Task: estimate the r2SCAN+rVV10 result for MgGeSb2 (space group I-42d).
Answer: r.m.s. amplitude of thermal vibration of Mg along the c-axis at T = 298 K 0.149 Å, root-mean-square displacement of magnesium perpendicular to the c axis at 298 K 0.138 Å, r.m.s. amplitude of thermal vibration of Ge along the c-axis at T = 298 K 0.111 Å, root-mean-square displacement of germanium perpendicular to the c axis at 298 K 0.120 Å, r.m.s. amplitude of thermal vibration of Sb along the c-axis at T = 298 K 0.126 Å and root-mean-square displacement of antimony perpendicular to the c axis at 298 K 0.119 Å

Q: What does r2SCAN+U give for Cr3Sr5O12F (space group #4) (remark: without LO-TO splitting)?
A: The ω_max(Γ) is 903 cm^-1.

Q: What does r2SCAN+rVV10 give for Ge4Sb2Te7 (space group #166) (remark: has imaginary modes; may be too low, without LO-TO splitting)?
A: The maximum phonon wavenumber is 175 cm^-1.

Task: estimate the r2SCAN+U and HSE06 result for MoCrLaCaO6 (space group #7) (remark: signs depend on the cell's orientation).
Answer: piezoelectric charge coefficient d31 -0.3 pC/N, piezoelectric charge coefficient d32 -0.1 pC/N, piezoelectric charge coefficient d33 0.2 pC/N and piezoelectric charge coefficient d35 0.5 pC/N